DFT results

- WO2(C2H5)Cl* fragmentation step giving WO2Cl* + C2H5* on an W(110) slab: rev-vdW-DF2 dTS(W-C), breaking bond 2.29 angstrom, imaginary frequency of the transition state (magnitude, rigid slab) 176 cm⁻¹, Q_ads^TS (Bader, net) -1.56 e, zero-point vibrational energy correction to the forward reaction barrier -0.08 eV